clean Si(001)-2×1, reaction Si2H6(g) → Si2H5* + H* (dissociative adsorption) at the two atoms of one dimer (bare Si and bare Si), 2.36 nm² cell / r2SCAN+rVV10 / transition-state interatomic distance of the Si–Si bond made in the reaction 2.93 angstrom / transition-state interatomic distance of the H–Si bond made in the reaction 1.62 angstrom / transition-state interatomic distance of the Si–H bond broken in the reaction 1.69 angstrom / lower bound on the TS imaginary frequency 136 cm-1